## KAlSe2 (I4/mcm)
HLE17 results
directionally averaged hole effective mass (harmonic mean): 1.563 m_0
median photon energy of the optical transitions: 6.992 eV

## monoclinic CrAgBaTe3 (P2_1/m), alternating spin-up and spin-down (010) planes
DFT (PBEsol) results
V/N: 27 Å³/atom

## rhombohedral YbOCl (R-3m)
MS1 results
conduction-band effective mass: 1.27 m_0

## cubic NiPt7 (Fm-3m), uniaxially strained by -1% along [111]
mBEEF results
average DOS within approximately ±0.2 eV of the Fermi level: 1.488 states/eV per atom
spin polarization near E_F: -27.83 %
maximum local spin moment: 1.156 μ_B

## TbPdAl5 (P4/mmm)
DFT (PBEsol) results
V/N: 18 Å³/atom

## cubic TlBiF6 (Fm-3m), uniaxially strained by -1.2% along [001]
hybrid DFT (HSE06) results
conduction-band effective mass: 0.42 m_0

## orthorhombic BiAu2Cs4P (Amm2)
DFT (PBEsol) results
remark: without LO-TO splitting
ω_max(Γ): 308 1/cm

## trigonal MoZrHfS6 (P312)
vdW-DF-cx results
remark: doubtful: a missing or small moment may come from starting with too little spin, or none
average DOS within approximately ±0.4 eV of the Fermi level: 0.631 states/eV per atom

## TiMo4In (F-43m), on the lattice of TiFe4In
r2SCAN+rVV10 results
average DOS within approximately ±0.2 eV of the Fermi level: 0.666 states/eV per atom

## monoclinic GeTe2 (P2_1/c)
r2SCAN+D3(BJ) results
mean Ge-site bond distance (CN = 4): 2.606 Å

## UPt2In (I4/mmm), +2% biaxial strain in the (001) plane
rev-vdW-DF2 results
average DOS within approximately ±0.4 eV of the Fermi level: 1.596 states/eV per atom
maximum local spin moment: 1.580 μ_B

## monoclinic Pt2TaSe3Te3 (Cm), P = 4 GPa
r2SCAN+rVV10 results
V/N: 23 Å³/atom

## trigonal Ge2Sb2Se5 (P-3m1), ordered, space group P-3m1, 14% unlike pairs
r2SCAN+rVV10 results
ρ: 5.704 g cm⁻³
mean nearest-neighbour distance: 2.730 Å
unit-cell edge length a: 3.951 Å
cell length c: 33.75 Å

## orthorhombic CoFe6Mn (Pmm2)
DFT (PBEsol) results
V/N: 11 Å³/atom

## triclinic C3H6N10O3 (P1), P = 4 GPa
optB88-vdW results
directionally averaged hole effective mass (harmonic mean): 1.799 m_0

## cubic Zn6Mo (Fm-3m)
vdW-DF-cx results
Hill-averaged Poisson ratio: 0.302
polycrystalline longitudinal sound velocity: 4.918 km s⁻¹
shear sound speed (polycrystalline): 2.617 km s⁻¹
Debye temperature from elastic constants: 349.8 K